DFT results

crystal	symmetry	system	functional	E$_{vac}$ − E$_{F}$ [eV]
Ni1 Si1 V1	Pnma	(001) slab	DFT-r2SCAN	4.19
Al1 Rh3	I4/mmm	(111) slab	DFT-r2SCAN	4.62
Ag1 In2 Th5	I4/mcm	(301) slab	DFT-r2SCAN	3.52
Cu2 In3 Mn2	Pnma	(103) slab	DFT-r2SCAN	4.02
Fe1 Ir4	I4/m	(120) slab	DFT-r2SCAN	4.76
C2 Gd1 O4 Ti4	P2/c	(100) slab	DFT-r2SCAN	2.95
Li2 N8 Sc2 Zr5	P-3m1	(0001) slab	DFT-r2SCAN	1.43
Os4 Sc2 W1 Zr1	P4/mmm	(113) slab	DFT-r2SCAN	4.00
As1 P1 Sc2	P4/nmm	(110) slab	DFT-r2SCAN	4.32
Ru2 Sn1 Zn1	P6$_{3}$/mmc	(21-30) slab	r2SCAN+rVV10	4.59
Fe5 Ge2 Ti3	R-3m	(11-20) slab, treated as non-magnetic	DFT-r2SCAN	4.53
C15 ZrZn$_{2}$	-	(110) slab	DFT-r2SCAN	4.21
C3 Mo2 O2 W2	R-3m	(11-23) slab	DFT-r2SCAN	4.70
Ti2CuAuSi2	Pmc21	(130) surface	DFT-r2SCAN	4.42
LiTiTa3N5	C2	(100) surface	DFT-r2SCAN	3.71
Co1 Si2 Y1	Cmcm	(110) slab, treated as non-magnetic	DFT-r2SCAN	3.26
B2 RuGa	Pm-3m	(211) slab	DFT-r2SCAN	4.61
B3 Nb2	Cmcm	(010) slab	DFT-r2SCAN	4.02
Hf1 N5 Ti4	I4/m	(001) slab	DFT-r2SCAN	2.58
As3 Ni4 P2	P-6m2	(11-22) slab, treated as non-magnetic	DFT-r2SCAN	5.03
C1 N2 Ti3	I4/mmm	(001) slab	DFT-r2SCAN	2.88
Y3Ni2RhSb3	I-4m2	(116) surface, no spin	DFT-r2SCAN	3.67
eta-Fe$_{5}$Si$_{3}$	-	(10-11) slab	DFT-r2SCAN	4.54
Ni4 Si2 Zr1	P4$_{2}$/mnm	(310) slab, treated as non-magnetic	DFT-r2SCAN	4.44